According to PBE0-D3(BJ)/SMD//B3LYP-D4, Ge–O bond cleavage in GeH₂(SiH₃)-OH (a cluster model of SiGe) by HF in aqueous solution (explicit solvation by 3 further H2O, 1 mol dm⁻³ etchant, by an associative mechanism) (remark: this method missed its lab check) has a ΔG‡(25 °C, largest rise from reactants or any earlier minimum) of 60.9 kJ/mol and a log10 k (Eyring, per bond, k in s⁻¹, 25 °C, 1 M etchant) of 2.1. At the LC-ωPBE-D3(BJ)/SMD//B3LYP-D4 level, the aqueous Si(OSiH₃)(NH₂)₂-NHSiH₃ + HF reaction (Si–N cleavage, silicon oxynitride cluster model) (plus 3 explicit H2O, etchant conc. 1 M, proceeding associatively on a path other than the lowest found) (remark: this method missed its lab check; ωB97M-V's Si-N barriers are far below those from measured etch rates) shows a ΔG‡(25 °C, largest rise from reactants or any earlier minimum) of 71.3 kJ/mol. According to ωB97M-V/C-PCM//B3LYP-D4, Y–O bond cleavage in Y(OH)F(H₂O)-OY(OH)₂(H₂O) (a cluster model of Y₂O₃) by HF in aqueous solution (3 additional explicit water molecules, 1 M etchant, alternative to the lowest pathway found, incoming group binds to the metal first) (remark: this method missed its lab check; the metal has fewer neighbors than in many solids, so may react far more easily than its film; the metal may hold too few waters; ωB97M-V's barriers on metals are below measured ones; forms with a further bridge, which can be much lower, were left out) has a ΔG‡(25 °C, largest rise from reactants or any earlier minimum) of 72.5 kJ/mol. At the LC-ωPBE-D3(BJ)/SMD//B3LYP-D4 level, the aqueous cleavage of the Si-O bond of Si(OSiH3)F2-OSiH3 (a cluster model of SiO2) by water (helped by acetic acid) (explicit solvation by 3 further H2O, 1 mol dm⁻³ etchant, by an associative mechanism) (remark: this method missed its lab check) shows a ΔG‡(25 °C, largest rise from reactants or any earlier minimum) of 45.8 kJ/mol and a log10 k (Eyring, per bond, k in s⁻¹, 25 °C, 1 M etchant) of 4.8. At the ωB97M-V/C-PCM//B3LYP-D4 level, Si–N bond cleavage by F⁻ in the silicon nitride cluster model Si(NHSiH₃)(NH₂)₂-NH₂ in aqueous solution (explicit solvation by 3 further H2O, 1 mol dm⁻³ etchant, by an associative mechanism) (remark: this method missed its lab check; ωB97M-V's Si-N barriers are far below those from measured etch rates) shows a ΔG‡(25 °C, largest rise from reactants or any earlier minimum) of 71.8 kJ/mol and a log10 k (Eyring, per bond, k in s⁻¹, 25 °C, 1 M etchant) of 0.2. According to PBE0-D3(BJ)/SMD//B3LYP-D4, the wet-etch step in which aqueous H₂PO₄⁻ breaks the Si-O bond of the SiO₂ cluster model Si(OH)F₂-OSiH₃ (plus 3 explicit H2O, etchant conc. 1 M, proceeding associatively on a path other than the lowest found) (remark: this method missed its lab check) has a ΔG‡(25 °C, largest rise from reactants or any earlier minimum) of 40.6 kJ/mol. According to LC-ωPBE-D3(BJ)/SMD//B3LYP-D4, Si–N bond cleavage by F⁻ in the silicon nitride cluster model Si(NH₂)(OH)₂-NHSiH₃ in aqueous solution (explicit solvation by 3 further H2O, 1 mol dm⁻³ etchant, by an associative mechanism) (remark: this method missed its lab check; ωB97M-V's Si-N barriers are far below those from measured etch rates) has a ΔG‡(25 °C, largest rise from reactants or any earlier minimum) of 72.6 kJ/mol and a log10 k (Eyring, per bond, k in s⁻¹, 25 °C, 1 M etchant) of 0.1. According to PBE0-D3(BJ)/SMD//B3LYP-D4, the H₂SO₄-induced splitting of the Si–N bond in a water-solvated silicon nitride cluster (Si(NH₂)₃-N(SiH₃)₂) (1 M pre-complexed etchant, +3 explicit H2O, associative route) (remark: this method missed its lab check; probably overstates the barrier, as another protonated group would leave first; ωB97M-V's Si-N barriers are far below those from measured etch rates) has a ΔG‡(25 °C, largest rise from reactants or any earlier minimum) of 76.5 kJ/mol and a log₁₀(k_TST/s⁻¹) per bond (25 °C, [preassociated etchant] = 1 M) of -0.6. At the PBE0-D3(BJ)/SMD//B3LYP-D4 level, Si–N bond cleavage by aqueous HF₂⁻ in the silicon nitride cluster model SiH(OH)₂-NHSiH₃ (plus 3 explicit H2O, etchant conc. 1 M, proceeding associatively on a path other than the lowest found) (remark: this method missed its lab check; ωB97M-V's Si-N barriers are far below those from measured etch rates) shows a ΔG‡(25 °C, largest rise from reactants or any earlier minimum) of 66.1 kJ/mol. At the ωB97M-V/SMD//B3LYP-D4 level, the aqueous cleavage of the Si-N bond of Si(NH2)2(OH)-NH2 (a cluster model of silicon nitride) by HF with H3O⁺ (3 further explicit waters, etchant at 1 mol/L, its parts already together, associative path) (remark: this method missed its lab check; another path, with a much lower barrier, may be taken instead; ωB97M-V's Si-N barriers are far below those from measured etch rates) shows a ΔG‡(25 °C, largest rise from reactants or any earlier minimum) of 47.8 kJ/mol and a log₁₀(k_TST/s⁻¹) per bond (25 °C, [preassociated etchant] = 1 M) of 4.4. At the LC-ωPBE-D3(BJ)/SMD//B3LYP-D4 level, F⁻ attack on a Zr(OH)₂F-OZr(OH)₃ cluster representing ZrO₂ with Zr–O bond rupture in aqueous medium (with 3 extra explicit water molecules and 1 M etchant, route where the new group first attaches to the metal) (remark: this method missed its lab check; the metal has fewer neighbors than in many solids, so may react far more easily than its film; the metal may hold too few waters; ωB97M-V's barriers on metals are below measured ones; forms with a further bridge, which can be much lower, were left out) shows a ΔG‡(25 °C, largest rise from reactants or any earlier minimum) of 57.5 kJ/mol and a log10 k (Eyring, per bond, k in s⁻¹, 25 °C, 1 M etchant) of 2.7. According to ωB97M-V/SMD//B3LYP-D4, Si–C bond cleavage in the SiC or SiCO cluster model Si(CH₂SiH₃)₂F-CH₂SiH₃ by HF₂⁻ in aqueous solution (3 additional explicit water molecules, 1 M etchant, direct pathway without adduct formation) (remark: this method missed its lab check; B3LYP-D4 and ωB97M-V disagree, so the saddle may be misplaced) has a ΔG‡(25 °C, largest rise from reactants or any earlier minimum) of 153.7 kJ/mol, a log10 k (Eyring, per bond, k in s⁻¹, 25 °C, 1 M etchant) of -14.1 and a log_10 of the second-order transition-state theory rate constant per bond in M⁻¹ s⁻¹ (25 °C, dilute limit) of -14.1. At the LC-ωPBE-D3(BJ)/SMD//B3LYP-D4 level, F⁻ attack on a Sc(OH)₂(H₂O)-NHSc(OH)₂(H₂O) cluster representing ScN with Sc–N bond rupture in aqueous medium (with 3 extra explicit water molecules and 1 M etchant, route where the new group first attaches to the metal) (remark: this method missed its lab check; the metal has fewer neighbors than in many solids, so may react far more easily than its film; the metal may hold too few waters; ωB97M-V's barriers on metals are below measured ones; forms with a further bridge, which can be much lower, were left out) shows a ΔG‡(25 °C, largest rise from reactants or any earlier minimum) of 45.7 kJ/mol and a log10 k (Eyring, per bond, k in s⁻¹, 25 °C, 1 M etchant) of 4.8. According to PBE0-D3(BJ)/SMD//B3LYP-D4, the aqueous cleavage of the Ge-O bond of Ge(OH)2F-OGe(OH)3 (a cluster model of GeO2) by H2O2 (keeping its O-O bond) (3 further explicit waters, etchant at 1 mol/L, associative path) (remark: this method missed its lab check) has a ΔG‡(25 °C, largest rise from reactants or any earlier minimum) of 39.9 kJ/mol and a log10 k (Eyring, per bond, k in s⁻¹, 25 °C, 1 M etchant) of 5.8. According to ωB97M-V/C-PCM//B3LYP-D4, Si–O bond cleavage in Si(OSiH₃)₂(OH)-OSiH₃ (a cluster model of SiO₂) by H₃PO₄ in aqueous solution (plus 3 explicit H2O, etchant conc. 1 M, proceeding associatively on a path other than the lowest found) (remark: this method missed its lab check) has a ΔG‡(25 °C, largest rise from reactants or any earlier minimum) of 92.2 kJ/mol. At the r²SCAN-D4/SMD//B3LYP-D4 level, Si(OH)₂F–CH₃ + HF₂⁻(aq) (Si–C cleavage, low-k SiCOH cluster model) (plus 3 explicit H2O, etchant conc. 1 M, proceeding associatively on a path other than the lowest found) (remark: this method missed its lab check) shows a ΔG‡(25 °C, largest rise from reactants or any earlier minimum) of 126.1 kJ/mol. At the ωB97M-V/C-PCM//B3LYP-D4 level, the aqueous cleavage of the Si-N bond of Si(OH)3-NHSi(OH)3 (a cluster model of silicon nitride) by F⁻ (3 further explicit waters, etchant at 1 mol/L, associative path) (remark: this method missed its lab check; ωB97M-V's Si-N barriers are far below those from measured etch rates) shows a ΔG‡(25 °C, largest rise from reactants or any earlier minimum) of 42.9 kJ/mol and a log10 k (Eyring, per bond, k in s⁻¹, 25 °C, 1 M etchant) of 5.3. According to ωB97M-V/C-PCM//B3LYP-D4, the aqueous oxidation of the Ge-Si bond of GeH2-Si on an edge of a ten-atom cage cut from silicon and capped with H, as on a (100) face, with Si elsewhere (a cluster model of SiGe) by HO2⁻ (stepwise oxidation mechanism, 3 additional explicit waters, etchant concentration 1 mol/L) (remark: this method missed its lab check; ωB97M-V's barriers for Ge and SiGe are far above those from measured etch rates) has a ΔG‡(25 °C, largest rise from reactants or any earlier minimum) of 44.6 kJ/mol and a log10 k (Eyring, per bond, k in s⁻¹, 25 °C, 1 M etchant) of 5.0. According to LC-ωPBE-D3(BJ)/SMD//B3LYP-D4, the HF₂⁻ pathway for Si–O cleavage of the SiO_xN_y model cluster Si(NH₂)₃-OSiH₃ in water (explicit solvation by 3 further H2O, 1 mol dm⁻³ etchant, by an associative mechanism) (remark: this method missed its lab check; probably overstates the barrier, as another protonated group would leave first) has a ΔG‡(25 °C, largest rise from reactants or any earlier minimum) of 87.6 kJ/mol and a log10 k (Eyring, per bond, k in s⁻¹, 25 °C, 1 M etchant) of -2.5. At the ωB97M-V/C-PCM//B3LYP-D4 level, Sn–O bond cleavage in Sn(OH)₃-OSn(OH)₃ (a cluster model of SnO₂) by HCl in aqueous solution (explicit solvation by 3 extra waters, 1 molar etchant in preassociated form, bond from metal to entering group formed first) (remark: this method missed its lab check; the metal has fewer neighbors than in many solids, so may react far more easily than its film; the metal may hold too few waters; ωB97M-V's barriers on metals are below measured ones; forms with a further bridge, which can be much lower, were left out) shows a ΔG‡(25 °C, largest rise from reactants or any earlier minimum) of 42.6 kJ/mol and a log₁₀(k_TST/s⁻¹) per bond (25 °C, [preassociated etchant] = 1 M) of 5.3. According to LC-ωPBE-D3(BJ)/SMD//B3LYP-D4, the aqueous cleavage of the Si-O bond of Si(OSiH3)F2-OSiH3 (a cluster model of SiO2) by HF (3 further explicit waters, etchant at 1 mol/L, an alternative to the lowest path found, associative path) (remark: this method missed its lab check) has a ΔG‡(25 °C, largest rise from reactants or any earlier minimum) of 59.1 kJ/mol. At the ωB97M-V/C-PCM//B3LYP-D4 level, the Si(NH₂)(OH)₂-N(SiH₃)₂ + H₃O⁺ acid hydrolysis reaction in water (Si–N cleavage, silicon nitride cluster model) (explicit solvation by 3 further H2O, 1 mol dm⁻³ etchant, by an associative mechanism) (remark: this method missed its lab check; ωB97M-V's Si-N barriers are far below those from measured etch rates) shows a ΔG‡(25 °C, largest rise from reactants or any earlier minimum) of 43.1 kJ/mol and a log10 k (Eyring, per bond, k in s⁻¹, 25 °C, 1 M etchant) of 5.2. According to ωB97M-V/SMD//B3LYP-D4, the oxidation of the Ge–Si bond in the SiGe cluster model Ge(SiH₃)(OH)₂-SiH₃ by H₂O₂ in aqueous solution (3 additional explicit water molecules, 1 M etchant, stepwise oxidation, alternative to the lowest pathway found) (remark: this method missed its lab check; ωB97M-V's barriers for Ge and SiGe are far above those from measured etch rates) has a ΔG‡(25 °C, largest rise from reactants or any earlier minimum) of 92.1 kJ/mol. According to r²SCAN-D4/SMD//B3LYP-D4, the Si–O bond-breaking reaction of the SiO₂ model cluster SiF₃-OSiH₃ with HF and HCl in water (1 M pre-complexed etchant, +3 explicit H2O, associative route) (remark: this method missed its lab check) has a ΔG‡(25 °C, largest rise from reactants or any earlier minimum) of 40.2 kJ/mol and a log₁₀(k_TST/s⁻¹) per bond (25 °C, [preassociated etchant] = 1 M) of 5.8. At the LC-ωPBE-D3(BJ)/SMD//B3LYP-D4 level, the aqueous cleavage of the Si-O bond of Si(OSiH3)(OH)2-OSiH3 (a cluster model of SiO2) by HF (2 further explicit waters, etchant at 1 mol/L, associative path) (remark: this method missed its lab check) shows a ΔG‡(25 °C, largest rise from reactants or any earlier minimum) of 70.3 kJ/mol and a log10 k (Eyring, per bond, k in s⁻¹, 25 °C, 1 M etchant) of 0.5. At the r²SCAN-D4/SMD//B3LYP-D4 level, the aqueous cleavage of the Si-N bond of Si(NH2)3-NH2 (a cluster model of silicon nitride) by acetic acid (explicit solvation by 3 further H2O, 1 mol dm⁻³ etchant, by an associative mechanism) (remark: this method missed its lab check; ωB97M-V's Si-N barriers are far below those from measured etch rates) shows a ΔG‡(25 °C, largest rise from reactants or any earlier minimum) of 22.3 kJ/mol and a log10 k (Eyring, per bond, k in s⁻¹, 25 °C, 1 M etchant) of 8.9. According to r²SCAN-D4/SMD//B3LYP-D4, the aqueous oxidation of the Si-H bond of Si(OH)-H on an edge of a ten-atom cage cut from silicon and capped with H, as on a (100) face (a cluster model of silicon) by peracetic acid (3 extra explicit H2O, [etchant] = 1 M, one-step oxidation, not the lowest path found) (remark: this method missed its lab check) has a ΔG‡(25 °C, largest rise from reactants or any earlier minimum) of 61.6 kJ/mol. At the ωB97M-V/C-PCM//B3LYP-D4 level, the oxidation of the Si–Ge bond in the SiGe cluster model SiH(OH)₂-GeH₃ by H₂O₂ in aqueous solution (stepwise oxidation mechanism, 3 additional explicit waters, etchant concentration 1 mol/L) (remark: this method missed its lab check; ωB97M-V's barriers for Ge and SiGe are far above those from measured etch rates) shows a ΔG‡(25 °C, largest rise from reactants or any earlier minimum) of 89.3 kJ/mol and a log10 k (Eyring, per bond, k in s⁻¹, 25 °C, 1 M etchant) of -2.9. At the r²SCAN-D4/SMD//B3LYP-D4 level, the aqueous oxidation of the Ga-As bond of Ga(OH)2(H2O)-AsH2 (a cluster model of GaAs) by H2O2 (1 further explicit water, etchant at 1 mol/L, an alternative to the lowest path found, multistep oxidation) (remark: this method missed its lab check; rough, as a constrained structure stands in for a saddle; the metal has fewer neighbors than in many solids, so may react far more easily than its film; the metal may hold too few waters; ωB97M-V's barriers on metals are below measured ones) shows a ΔG‡(25 °C, largest rise from reactants or any earlier minimum) of 64.6 kJ/mol. At the ωB97M-V/C-PCM//B3LYP-D4 level, H₃PO₄-assisted hydrolysis of the Si–N bond in the silicon nitride cluster model Si(OH)₃-NH₂ in aqueous solution (explicit solvation by 3 further H2O, 1 mol dm⁻³ etchant, by an associative mechanism) (remark: this method missed its lab check; ωB97M-V's Si-N barriers are far below those from measured etch rates) shows a ΔG‡ at 25 °C (maximum rise in G from the reactants or any prior on- or off-path minimum) of 53.8 kJ/mol and a log10 k (Eyring, per bond, k in s⁻¹, 25 °C, 1 M etchant) of 3.4. According to ωB97M-V/C-PCM//B3LYP-D4, the wet-etch step in which aqueous HF₂⁻ breaks the Sc-O bond of the Sc₂O₃ cluster model Sc(OH)F(H₂O)-OSc(OH)₂(H₂O) (3 additional explicit water molecules, 1 M etchant, alternative to the lowest pathway found, incoming group binds to the metal first) (remark: this method missed its lab check; the metal has fewer neighbors than in many solids, so may react far more easily than its film; the metal may hold too few waters; ωB97M-V's barriers on metals are below measured ones; forms with a further bridge, which can be much lower, were left out) has a ΔG‡(25 °C, largest rise from reactants or any earlier minimum) of 70.7 kJ/mol. According to LC-ωPBE-D3(BJ)/SMD//B3LYP-D4, the aqueous oxidation of the Si-Si bond of SiH2(OH)-Si(GeH3)3 (a cluster model of SiGe) by peracetic acid (3 additional explicit water molecules, 1 M etchant, stepwise oxidation, alternative to the lowest pathway found) (remark: this method missed its lab check) has a ΔG‡(25 °C, largest rise from reactants or any earlier minimum) of 105.2 kJ/mol.